DFT results

[HISS] ZB GaAs, vanadium-on-gallium substitution, spin magnetic moments of 2 and 3 μB in charge states 0 and -1, respectively (remark: from an extrapolated curve; such barriers missed their lab check, and real ones can be far lower): classical barrier for electron capture at charge state 0 (configuration-coordinate diagram) = 0.26 eV, hole capture barrier E_b (classical, CCD, initial charge state q = -1) = 1.13 eV
[ωB97M-V//r2SCAN+rVV10] amorphous Ta2O5 surface bearing 4.7 OH groups per nm², reaction HfCpCl3 → Hf(C5H5)Cl2* + Cl* (HfCpCl3 = trichloro(cyclopentadienyl)hafnium), 1.27 nm² of surface per supercell (remark: r2SCAN+rVV10 missed its lab check on barriers; includes a surface proton's move; one patch of a glass that a learned potential made; the saddle may be that of another motion; the slab has a lower form): activation energy E_a referenced to the adsorbed state = 0.91 eV
[transition-state theory on optB88-vdW//r2SCAN+rVV10] amorphous SiO2 surface bearing 4.1 OH groups per nm², reaction O-H* + GaCl3 → O-GaCl2* + HCl, 10 Pa gas pressure, 1.45 nm² cell (remark: r2SCAN+rVV10 missed its lab check on sticking probabilities; one patch of a glass that a learned potential made; the reference surface relaxed to a lower form; the slab has a lower form): base-10 logarithm of the reverse rate coefficient in s⁻¹ at 250 °C = 12.2, lg of the reactive collision probability at the surface at 250 °C = -0.6
[LAK on r2SCAN geometries] amorphous In-Ga-Zn-O (In:Ga:Zn = 2:1:2), O atom (bonded to 3 In; 3.03 Å from the defect) at an O vacancy (charge +2; the missing O was bonded to 2 In and 1 Zn; nearest metals In at 2.1 Å, In at 2.4 Å, Zn at 2.7 Å, Ga at 3.1 Å and Zn at 3.4 Å) (remark: such values missed their lab check; a learned potential made the glass): C_Q(¹⁷O) = 4.61 MHz